Computed values

r2SCAN meta-GGA predicts that Ga1 Pd3 Sr2 (space group P63/mmc, no. 194) has a density of states at the Fermi energy of 0.52 per eV per atom.

r2SCAN meta-GGA predicts that Ga2 Ir3 Mg1 (space group P4/mmm, no. 123) has a density of states at the Fermi energy of 0.16 per eV per atom.

r2SCAN+rVV10 gives Eu1 Hg1 Rb1 Se3 (space group Cmcm, no. 63) a density of states at the Fermi energy of 0.49 per eV per atom.

r2SCAN meta-GGA gives C1 Hf3 N3 Zr1 (space group Pm-3m, no. 221) a density of states at the Fermi energy of 0.27 per eV per atom.

r2SCAN meta-GGA gives Pd1 Rh5 V3 (space group P63/mcm, no. 193) a density of states at the Fermi energy of 0.84 per eV per atom.

r2SCAN meta-GGA gives Au8 Ga2 Y1 (space group C2/m, no. 12) a density of states at the Fermi energy of 0.27 per eV per atom.

r2SCAN meta-GGA predicts that Au6 Si3 Y2 (space group P-62m, no. 189) has a density of states at the Fermi energy of 0.35 per eV per atom.

r2SCAN meta-GGA gives Ga2 Ru1 Sc8 (space group C2/m, no. 12) a density of states at the Fermi energy of 0.70 per eV per atom.

r2SCAN meta-GGA predicts that Ba1 Ge3 Ni1 (space group Cmcm, no. 63) has a density of states at the Fermi energy of 0.42 per eV per atom.

r2SCAN meta-GGA gives As1 La2 Ni2 P1 (space group P-6m2, no. 187) a density of states at the Fermi energy of 0.35 per eV per atom.

r2SCAN+rVV10 predicts that La4Te7 (space group P-42m) has a density of states at the Fermi energy of 0.14 per eV per atom.

r2SCAN meta-GGA predicts that Ag2 Ba6 Pt1 (space group P21/c, no. 14) has a density of states at the Fermi energy of 0.77 per eV per atom.

r2SCAN meta-GGA gives C1 Pu1 Re2 Si1 (space group Cmcm, no. 63) a density of states at the Fermi energy of 0.62 per eV per atom.

r2SCAN meta-GGA predicts that Ta2Pd9Zn (space group P4/mmm) has a density of states at the Fermi energy of 0.18 per eV per atom.

r2SCAN meta-GGA gives Ga2 Mg8 Ni1 (space group C2/m, no. 12) a density of states at the Fermi energy of 0.32 per eV per atom.

r2SCAN+rVV10 gives Cr1 Ni1 Te4 (space group P2/m, no. 10) a density of states at the Fermi energy of 0.34 per eV per atom.

r2SCAN meta-GGA gives Al1 Au1 Y4 Zn2 (space group R-3m, no. 166) a density of states at the Fermi energy of 0.59 per eV per atom.

r2SCAN meta-GGA predicts that Cu1 Hf1 Nb1 (space group P4/nmm, no. 129) has a density of states at the Fermi energy of 0.77 per eV per atom.

r2SCAN meta-GGA gives Ga5 Rh1 Ti6 (space group Immm, no. 71) a density of states at the Fermi energy of 0.63 per eV per atom.

r2SCAN meta-GGA predicts that Cu1 Pd14 Sc1 (space group P4/mmm, no. 123) has a density of states at the Fermi energy of 1.18 per eV per atom.

r2SCAN meta-GGA predicts that Ba1 Mg2 Ni9 (space group R-3m, no. 166) has a density of states at the Fermi energy of 0.83 per eV per atom.

r2SCAN meta-GGA predicts that La3 Ni2 Pt6 Rh1 (space group R-3m, no. 166) has a density of states at the Fermi energy of 0.59 per eV per atom.

r2SCAN meta-GGA gives Ag7 Al2 Ga2 (space group Imm2, no. 44) a density of states at the Fermi energy of 0.25 per eV per atom.

r2SCAN meta-GGA predicts that La7 N5 P1 (space group Cmcm, no. 63) has a density of states at the Fermi energy of 0.30 per eV per atom.

r2SCAN meta-GGA gives Y2AgGa (space group Fm-3m) a density of states at the Fermi energy of 0.57 per eV per atom.

r2SCAN meta-GGA gives Ga1 Pt2 Si2 (space group P63/mmc, no. 194) a density of states at the Fermi energy of 0.27 per eV per atom.

r2SCAN meta-GGA gives Ca6 In5 Pd1 (space group Immm, no. 71) a density of states at the Fermi energy of 0.52 per eV per atom.

r2SCAN+rVV10 gives B2 thorium monotelluride a density of states at the Fermi energy of 0.42 per eV per atom.

r2SCAN meta-GGA gives La2 Pd3 Zn5 (space group Ibam, no. 72) a density of states at the Fermi energy of 0.48 per eV per atom.

r2SCAN meta-GGA gives Ga1 Mn6 Sn5 Zr1 (space group P-6m2, no. 187) a density of states at the Fermi energy of 0.57 per eV per atom.

r2SCAN+rVV10 gives AuTa2S6 (space group C2/m) a density of states at the Fermi energy of 0.24 per eV per atom.

r2SCAN meta-GGA predicts that Ge1 La1 Mg2 N1 (space group Cmcm, no. 63) has a density of states at the Fermi energy of 0.087 per eV per atom.